DFT (PBEsol) run on Sr4SnAs (space group Cmcm) finished: G_Hill = 19.42 GPa, Hill Young's modulus EH = 47.90 GPa, ν_VRH = 0.233, isotropic aggregate VP = 3.574 km/s, shear sound speed (polycrystalline) = 2.108 km/s, θD from elastic constants = 213.7 K
SevenNet-l3i5 (machine-learned potential) run on Fe8B3C (space group P422) finished: G_Hill = 101.5 GPa, Hill Young's modulus EH = 267.9 GPa, elastic modulus C11 = 413.9 GPa, elastic modulus C12 = 200.4 GPa, elastic modulus C13 = 170.9 GPa, elastic modulus C33 = 341.1 GPa
PET-MAD-S 1.6 (machine-learned potential) run on Ga7N5As2 (space group R3m) finished: G_Hill = 40.82 GPa, Hill Young's modulus EH = 106.2 GPa, elastic modulus C11 = 194.9 GPa, elastic modulus C12 = 86.49 GPa, elastic modulus C13 = 33.43 GPa, elastic modulus C33 = 133.7 GPa
MACE-MPA-0 (machine-learned potential) run on CaBePH (space group P3m1) finished: G_Hill = 54.39 GPa, Hill Young's modulus EH = 128.7 GPa, elastic modulus C11 = 183.7 GPa, elastic modulus C12 = 49.58 GPa, elastic modulus C13 = 24.76 GPa, elastic modulus C33 = 89.25 GPa
r2SCAN meta-GGA run on GaAl2N2P (space group P21) finished: G_Hill = 88.05 GPa, Hill Young's modulus EH = 221.8 GPa, ν_VRH = 0.260, empirically estimated Vickers hardness = 13.29 GPa, isotropic aggregate VP = 8.455 km/s
PET-MAD-S 1.6 (machine-learned potential) run on CsLiAgCl2I (space group P21) finished: G_Hill = 3.91 GPa, Hill Young's modulus EH = 10.33 GPa, highest Γ-point phonon frequency of the simulation cell = 420.7 1/cm, ΔH_mix relative to CsLi2Cl2I (P21/m) and CsAg2Cl2I (P21/m) = 14.48 meV/atom, ν_VRH = 0.320, isotropic aggregate VP = 1.982 km/s
PET-OMat-S+D3(BJ) (machine-learned potential) run on MgCd2Zn5Te8 (space group P3m1) finished: G_Hill = 16.27 GPa, Hill Young's modulus EH = 43.38 GPa, elastic modulus C11 = 64.59 GPa, elastic modulus C12 = 34.02 GPa, elastic modulus C13 = 27.35 GPa, elastic modulus C33 = 84.16 GPa
MACE-MPA-0 (machine-learned potential) run on BaSrCa2O2Te2 (space group P3m1) finished: G_Hill = 14.88 GPa, Hill Young's modulus EH = 39.12 GPa, elastic modulus C11 = 49.69 GPa, elastic modulus C12 = 27.51 GPa, elastic modulus C13 = 27.31 GPa, elastic modulus C33 = 52.02 GPa
PET-OMat-S (machine-learned potential) run on NaZn2AlTe4 (space group I-42m) finished: G_Hill = 12.32 GPa, Hill Young's modulus EH = 32.93 GPa, elastic modulus C11 = 46.47 GPa, elastic modulus C12 = 27.09 GPa, elastic modulus C13 = 28.04 GPa, elastic modulus C33 = 43.05 GPa
DFT (PBEsol) run on Ga2Te5 (digallium pentatelluride) (space group I4/m) finished: G_Hill = 19.90 GPa, Hill Young's modulus EH = 46.18 GPa, elastic modulus C11 = 49.79 GPa, elastic modulus C12 = 1.88 GPa, elastic modulus C13 = 9.63 GPa, elastic modulus C33 = 65.84 GPa
DFT (PBEsol) run on K2WO4 (space group I-42m) finished: G_Hill = 4.02 GPa, Hill Young's modulus EH = 11.26 GPa, elastic modulus C11 = 28.79 GPa, elastic modulus C12 = 17.20 GPa, elastic modulus C13 = 15.82 GPa
PET-OMat-S (machine-learned potential) run on FeCo2Ni5 (space group P2/m) finished: G_Hill = 91.38 GPa, Hill Young's modulus EH = 235.0 GPa, highest Γ-point phonon frequency of the simulation cell = 273.4 1/cm, ΔH_mix relative to Co3Ni5 (P2/m) and Fe3Ni5 (P2/m) = -5.127 meV/atom, ν_VRH = 0.286, isotropic aggregate VP = 5.855 km/s
DFT (PBEsol) run on Be2ZnCdTe4 (space group Pm) finished: G_Hill = 26.72 GPa, Hill Young's modulus EH = 68.35 GPa, ν_VRH = 0.279, isotropic aggregate VP = 3.940 km/s, shear sound speed (polycrystalline) = 2.182 km/s
r2SCAN meta-GGA run on MgCN2 (space group C2/m) finished: G_Hill = 30.39 GPa, Hill Young's modulus EH = 83.39 GPa, ν_VRH = 0.372, isotropic aggregate VP = 7.764 km/s, shear sound speed (polycrystalline) = 3.506 km/s, θD from elastic constants = 532.5 K
PET-MAD-S 1.6 (machine-learned potential) run on Ti4SeS (space group P-6m2) finished: G_Hill = 71.54 GPa, Hill Young's modulus EH = 179.5 GPa, elastic modulus C11 = 192.1 GPa, elastic modulus C12 = 71.25 GPa, elastic modulus C13 = 81.14 GPa, elastic modulus C33 = 257.3 GPa
optB88-vdW run on Pb3SrO4 (space group Cmmm) finished: G_Hill = 47.71 GPa, Hill Young's modulus EH = 122.8 GPa, highest Γ-point phonon frequency of the simulation cell = 397.6 1/cm, ν_VRH = 0.286, isotropic aggregate VP = 4.223 km/s, shear sound speed (polycrystalline) = 2.311 km/s
PET-OMat-S (machine-learned potential) run on ZrZnCoAl (space group F-43m) finished: G_Hill = 44.35 GPa, Hill Young's modulus EH = 119.8 GPa, elastic modulus C11 = 168.9 GPa, elastic modulus C12 = 116.1 GPa, elastic modulus C44 = 62.79 GPa, ν_VRH = 0.351
PET-OMat-S (machine-learned potential) run on CuAgCdSiTe4 (space group I-4) finished: G_Hill = 16.58 GPa, Hill Young's modulus EH = 44.03 GPa, elastic modulus C11 = 57.15 GPa, elastic modulus C12 = 36.25 GPa, elastic modulus C13 = 35.48 GPa, elastic modulus C33 = 54.16 GPa
SevenNet-0 (machine-learned potential) run on W7Ru (space group C2/m) finished: G_Hill = 30.05 GPa, Hill Young's modulus EH = 87.29 GPa, ν_VRH = 0.453, isotropic aggregate VP = 4.384 km/s, shear sound speed (polycrystalline) = 1.292 km/s, θD from elastic constants = 174.0 K
PET-OMat-S+D3(BJ) (machine-learned potential) run on Cu2MgGeTe4 (space group I-42m) finished: G_Hill = 17.78 GPa, Hill Young's modulus EH = 47.79 GPa, elastic modulus C11 = 65.82 GPa, elastic modulus C12 = 45.22 GPa, elastic modulus C13 = 43.58 GPa, elastic modulus C33 = 62.66 GPa
MACE-MPA-0 (machine-learned potential) run on MgBePH (space group P3m1) finished: G_Hill = 29.96 GPa, Hill Young's modulus EH = 77.21 GPa, elastic modulus C11 = 154.9 GPa, elastic modulus C12 = 60.72 GPa, elastic modulus C13 = 30.29 GPa, elastic modulus C33 = 63.27 GPa
MACE-MPA-0 (machine-learned potential) run on LaAuS2 (space group Pmma) finished: G_Hill = 24.57 GPa, Hill Young's modulus EH = 63.19 GPa, ν_VRH = 0.286, isotropic aggregate VP = 3.522 km/s, shear sound speed (polycrystalline) = 1.929 km/s, θD from elastic constants = 218.6 K
EAM (force field) run on NiAg2Cu3 (space group P2/m) finished: G_Hill = 28.17 GPa, Hill Young's modulus EH = 78.40 GPa, ν_VRH = 0.391, isotropic aggregate VP = 4.121 km/s, shear sound speed (polycrystalline) = 1.741 km/s, θD from elastic constants = 244.0 K
SevenNet-l3i5 (machine-learned potential) run on Ba2HfTiRh2P4 (space group C222) finished: G_Hill = 26.63 GPa, Hill Young's modulus EH = 71.54 GPa, highest Γ-point phonon frequency of the simulation cell = 330.4 1/cm, ΔH_mix relative to BaTiRhP2 (I-4m2) and BaHfRhP2 (I-4m2) = -8.244 meV/atom, ν_VRH = 0.343, isotropic aggregate VP = 4.195 km/s
Stillinger-Weber (force field) run on ZnHg3SeTe3 (space group R3m) finished: G_Hill = 16.59 GPa, Hill Young's modulus EH = 44.53 GPa, elastic modulus C11 = 69.50 GPa, elastic modulus C12 = 35.52 GPa, elastic modulus C13 = 34.59 GPa, elastic modulus C33 = 76.06 GPa
DFT-LDA run on SrCaNCl (space group R-3m) finished: G_Hill = 41.06 GPa, Hill Young's modulus EH = 102.3 GPa, elastic modulus C11 = 129.3 GPa, elastic modulus C12 = 40.04 GPa, elastic modulus C13 = 37.31 GPa
PET-OMat-S (machine-learned potential) run on Th3P4-type titanium(IV) nitride finished: G_Hill = 83.08 GPa, Hill Young's modulus EH = 209.7 GPa, elastic modulus C11 = 242.5 GPa, elastic modulus C12 = 99.23 GPa, elastic modulus C44 = 91.74 GPa, ν_VRH = 0.262
PET-MAD-S 1.6 (machine-learned potential) run on MgHg2Te3 (space group I-4m2) finished: G_Hill = 10.15 GPa, Hill Young's modulus EH = 27.96 GPa, elastic modulus C11 = 55.76 GPa, elastic modulus C12 = 22.89 GPa, elastic modulus C13 = 34.89 GPa, elastic modulus C33 = 45.01 GPa
PET-OMat-S (machine-learned potential) run on CuAgGeSeTe2 (space group P21) finished: G_Hill = 14.43 GPa, Hill Young's modulus EH = 39.17 GPa, highest Γ-point phonon frequency of the simulation cell = 215.2 1/cm, ΔH_mix relative to Ag2GeSeTe2 (Cmc21) and Cu2GeSeTe2 (Cmc21) = 0.172 meV/atom, ν_VRH = 0.357, isotropic aggregate VP = 3.369 km/s
DFT-LDA run on In2PSb (space group R3m) finished: G_Hill = 25.14 GPa, Hill Young's modulus EH = 65.50 GPa, elastic modulus C11 = 92.17 GPa, elastic modulus C12 = 39.84 GPa, elastic modulus C13 = 32.54 GPa, elastic modulus C33 = 104.3 GPa
PET-MAD-S 1.6+D3(BJ) (machine-learned potential) run on In3GaSb4 (space group Pm) finished: G_Hill = 22.16 GPa, Hill Young's modulus EH = 57.14 GPa, ν_VRH = 0.289, empirically estimated Vickers hardness = 3.346 GPa, isotropic aggregate VP = 3.624 km/s, shear sound speed (polycrystalline) = 1.974 km/s
rVV10 run on Al2S2BrI (space group Pmm2) finished: G_Hill = 22.26 GPa, Hill Young's modulus EH = 53.78 GPa, ν_VRH = 0.208